Q: What does r²SCAN give for tetragonal Cu1 Gd1 Li1 Te4 [P4/nmm] (remark: the magnetic order is undecided)?
A: The net magnetization is 0.99 μB per atom.

Task: estimate the r2SCAN+U result for monoclinic Cr2 O11 P3 [C2/c] (remark: the magnetic order is undecided).
Answer: net magnetization 0.31 μB per atom

Task: estimate the r²SCAN result for Hf2VIr3 [R-3m].
Answer: net magnetization 0.00 μB per atom

Q: What does r²SCAN give for cubic Al2 Pd1 [Fm-3m]?
A: The net magnetization is 0.00 μB per atom.

Q: What does r2SCAN+U+rVV10 give for Ca4Fe9O17 [P1]?
A: The net magnetization is 0.47 μB per atom.

Task: estimate the r²SCAN result for monoclinic Ni2 Pd1 Si4 [C2/m].
Answer: net magnetization 0.00 μB per atom

Task: estimate the r²SCAN result for monoclinic Co1 Si2 Y2 [C2/m] (remark: the magnetic order is undecided).
Answer: net magnetization 0.26 μB per atom

Q: What does r²SCAN give for YCuOSe [P4/nmm]?
A: The net magnetization is 0.00 μB per atom.

Task: estimate the r2SCAN+rVV10 result for Ti2InN MAX phase.
Answer: net magnetization 0.00 μB per atom

Task: estimate the r2SCAN+rVV10 result for high-temperature monoclinic bismuth phosphate.
Answer: net magnetization 0.00 μB per atom

Q: What does r2SCAN+rVV10 give for WC-type zirconium monotelluride?
A: The net magnetization is 0.00 μB per atom.

Task: estimate the r2SCAN+rVV10 result for olivine-type magnesium thioaluminate.
Answer: net magnetization 0.00 μB per atom